Q: What does DFT-LDA give for VIr3 (space group Pm-3m)?
A: The density of states N(E) averaged over approximately EF ± 0.2 eV is 0.570 states/eV per atom and the mean Fermi speed is 4.671 10⁵ m/s.